formula & space group & case & method & remark & result \\
\hline
HgGeS & Pmmn & positive charge carriers (holes) & r²SCAN+SOC & The undoped crystal's own electrons and holes change the coefficient by 10 μV/K or more up to 10²⁰ per cm³ at 300 K, up to 10²⁰ at 600 K and up to 10²⁰ at 900 K, and the second set's often at heavier doping and lower temperature too. Those values, of which some even have their sign reversed, hang on the overlap, and on giving electrons and holes the same relaxation time. r2SCAN can close a real gap. HSE06 gives these bands no gap & Seebeck coefficient S at T = 300 K and doping concentration 1e+18 cm⁻³ -7 uV/K; Seebeck coefficient S at T = 300 K and doping concentration 1e+19 cm⁻³ -7 uV/K; Seebeck coefficient S at T = 300 K and doping concentration 1e+20 cm⁻³ 1 uV/K; Seebeck coefficient S at T = 300 K and doping concentration 1e+21 cm⁻³ 20 uV/K \\
BaSiF6 & R-3m & electrons & HSE06+SOC & - & Seebeck coefficient S at T = 300 K and doping concentration 1e+18 cm⁻³ -403 uV/K; Seebeck coefficient S at T = 300 K and doping concentration 1e+19 cm⁻³ -213 uV/K; Seebeck coefficient S at T = 300 K and doping concentration 1e+20 cm⁻³ -67 uV/K \\
aragonite-type PrBO$_{3}$ & - & free carriers (electrons) & r²SCAN+SOC & - & Seebeck coefficient S at T = 300 K and doping concentration 1e+18 cm⁻³ -656 uV/K; Seebeck coefficient S at T = 300 K and doping concentration 1e+19 cm⁻³ -458 uV/K; Seebeck coefficient S at T = 300 K and doping concentration 1e+20 cm⁻³ -265 uV/K; Seebeck coefficient S at T = 300 K and doping concentration 1e+21 cm⁻³ -97 uV/K \\
ordered Hf$_{0.5}$Zr$_{0.5}$O$_{2}$ & I4$_{1}$md & positive charge carriers (holes) & r²SCAN+SOC & - & Seebeck coefficient S at T = 300 K and doping concentration 1e+18 cm⁻³ 582 uV/K; Seebeck coefficient S at T = 300 K and doping concentration 1e+19 cm⁻³ 385 uV/K; Seebeck coefficient S at T = 300 K and doping concentration 1e+20 cm⁻³ 195 uV/K; Seebeck coefficient S at T = 300 K and doping concentration 1e+21 cm⁻³ 58 uV/K \\
Al$_{3}$BC & P6$_{3}$/mmc & free carriers (electrons) & r²SCAN+SOC & The undoped crystal's own electrons and holes change the coefficient by 10 μV/K or more up to 10¹⁹ per cm³ at 900 K, and the second set's often at heavier doping and lower temperature too. Those values hang on the gap, and on giving electrons and holes the same relaxation time. r2SCAN usually makes a gap too narrow. HSE06 gives these bands a gap of 0.99 eV & Seebeck coefficient S at T = 300 K and doping concentration 1e+18 cm⁻³ -442 uV/K; Seebeck coefficient S at T = 300 K and doping concentration 1e+19 cm⁻³ -249 uV/K; Seebeck coefficient S at T = 300 K and doping concentration 1e+20 cm⁻³ -92 uV/K; Seebeck coefficient S at T = 300 K and doping concentration 1e+21 cm⁻³ -31 uV/K \\
CaTi$_{2}$O$_{5}$ & Pmmn & positive charge carriers (holes) & r²SCAN+SOC & - & Seebeck coefficient S at T = 300 K and doping concentration 1e+18 cm⁻³ 717 uV/K; Seebeck coefficient S at T = 300 K and doping concentration 1e+19 cm⁻³ 520 uV/K; Seebeck coefficient S at T = 300 K and doping concentration 1e+20 cm⁻³ 326 uV/K; Seebeck coefficient S at T = 300 K and doping concentration 1e+21 cm⁻³ 162 uV/K \\
Sc(IO$_{3}$)$_{3}$ & R$\bar{3}$ & free carriers (electrons) & HSE06+SOC & - & Seebeck coefficient S at T = 300 K and doping concentration 1e+18 cm⁻³ -620 uV/K; Seebeck coefficient S at T = 300 K and doping concentration 1e+19 cm⁻³ -424 uV/K; Seebeck coefficient S at T = 300 K and doping concentration 1e+20 cm⁻³ -248 uV/K; Seebeck coefficient S at T = 300 K and doping concentration 1e+21 cm⁻³ -107 uV/K \\
TiPtSi & F$\bar{4}$3m & free carriers (electrons) & r²SCAN+SOC & The undoped crystal's own electrons and holes change the coefficient by 10 μV/K or more up to 10¹⁸ per cm³ at 900 K, and the second set's often at heavier doping and lower temperature too. Those values hang on the gap, and on giving electrons and holes the same relaxation time. HSE06 gives these bands a gap of 1.55 eV & Seebeck coefficient S at T = 300 K and doping concentration 1e+18 cm⁻³ -526 uV/K; Seebeck coefficient S at T = 300 K and doping concentration 1e+19 cm⁻³ -329 uV/K; Seebeck coefficient S at T = 300 K and doping concentration 1e+20 cm⁻³ -150 uV/K; Seebeck coefficient S at T = 300 K and doping concentration 1e+21 cm⁻³ -40 uV/K \\
TlIO3 & R3m & holes & r²SCAN+SOC & - & Seebeck coefficient S at T = 300 K and doping concentration 1e+18 cm⁻³ 556 uV/K; Seebeck coefficient S at T = 300 K and doping concentration 1e+19 cm⁻³ 359 uV/K; Seebeck coefficient S at T = 300 K and doping concentration 1e+20 cm⁻³ 170 uV/K; Seebeck coefficient S at T = 300 K and doping concentration 1e+21 cm⁻³ 61 uV/K \\
Ba$_{2}$CaWN$_{4}$ & Fddd & free carriers (electrons) & HSE06+SOC & - & Seebeck coefficient S at T = 300 K and doping concentration 1e+18 cm⁻³ -567 uV/K; Seebeck coefficient S at T = 300 K and doping concentration 1e+19 cm⁻³ -372 uV/K; Seebeck coefficient S at T = 300 K and doping concentration 1e+20 cm⁻³ -192 uV/K; Seebeck coefficient S at T = 300 K and doping concentration 1e+21 cm⁻³ -67 uV/K \\
YTa$_{3}$N$_{6}$ & P2$_{1}$/m & free carriers (electrons) & r²SCAN+SOC & The undoped crystal's own electrons and holes change the coefficient by 10 μV/K or more up to 10¹⁸ per cm³ at 900 K, and the second set's often at heavier doping and lower temperature too. Those values hang on the gap, and on giving electrons and holes the same relaxation time. r2SCAN usually makes a gap too narrow. HSE06 gives these bands a gap of 1.29 eV & Seebeck coefficient S at T = 300 K and doping concentration 1e+18 cm⁻³ -493 uV/K; Seebeck coefficient S at T = 300 K and doping concentration 1e+19 cm⁻³ -296 uV/K; Seebeck coefficient S at T = 300 K and doping concentration 1e+20 cm⁻³ -115 uV/K; Seebeck coefficient S at T = 300 K and doping concentration 1e+21 cm⁻³ -20 uV/K \\
Cu$_{9}$SbAs$_{2}$S$_{12}$ & I$\bar{4}$2m & free carriers (electrons) & HSE06+SOC & - & Seebeck coefficient S at T = 300 K and doping concentration 1e+18 cm⁻³ -446 uV/K; Seebeck coefficient S at T = 300 K and doping concentration 1e+19 cm⁻³ -253 uV/K; Seebeck coefficient S at T = 300 K and doping concentration 1e+20 cm⁻³ -103 uV/K; Seebeck coefficient S at T = 300 K and doping concentration 1e+21 cm⁻³ -32 uV/K \\
Be$_{2}$PN$_{3}$ & Cmc2$_{1}$ & free carriers (electrons) & HSE06+SOC & - & Seebeck coefficient S at T = 300 K and doping concentration 1e+18 cm⁻³ -418 uV/K; Seebeck coefficient S at T = 300 K and doping concentration 1e+19 cm⁻³ -226 uV/K; Seebeck coefficient S at T = 300 K and doping concentration 1e+20 cm⁻³ -76 uV/K; Seebeck coefficient S at T = 300 K and doping concentration 1e+21 cm⁻³ -55 uV/K \\
Ba$_{2}$SrGa$_{2}$As$_{4}$ & C2/m & free carriers (electrons) & HSE06+SOC & - & Seebeck coefficient S at T = 300 K and doping concentration 1e+18 cm⁻³ -462 uV/K; Seebeck coefficient S at T = 300 K and doping concentration 1e+19 cm⁻³ -270 uV/K; Seebeck coefficient S at T = 300 K and doping concentration 1e+20 cm⁻³ -109 uV/K; Seebeck coefficient S at T = 300 K and doping concentration 1e+21 cm⁻³ -11 uV/K \\
C$_{10}$H$_{12}$O$_{14}$Y$_{2}$ & P$\bar{1}$ & positive charge carriers (holes) & r²SCAN+SOC & The holes are so heavy that they may hop rather than move in bands, which the calculation assumes & Seebeck coefficient S at T = 300 K and doping concentration 1e+18 cm⁻³ 678 uV/K; Seebeck coefficient S at T = 300 K and doping concentration 1e+19 cm⁻³ 480 uV/K; Seebeck coefficient S at T = 300 K and doping concentration 1e+20 cm⁻³ 282 uV/K; Seebeck coefficient S at T = 300 K and doping concentration 1e+21 cm⁻³ 87 uV/K \\
trigonal Se & P3121 & holes & r²SCAN+SOC & The undoped crystal's own electrons and holes change the coefficient by 10 μV/K or more up to 10¹⁸ per cm³ at 900 K, and the second set's often at heavier doping and lower temperature too. Those values hang on the gap, and on giving electrons and holes the same relaxation time. r2SCAN usually makes a gap too narrow. HSE06 gives these bands a gap of 1.54 eV & Seebeck coefficient S at T = 300 K and doping concentration 1e+18 cm⁻³ 634 uV/K; Seebeck coefficient S at T = 300 K and doping concentration 1e+19 cm⁻³ 436 uV/K; Seebeck coefficient S at T = 300 K and doping concentration 1e+20 cm⁻³ 238 uV/K; Seebeck coefficient S at T = 300 K and doping concentration 1e+21 cm⁻³ 58 uV/K \\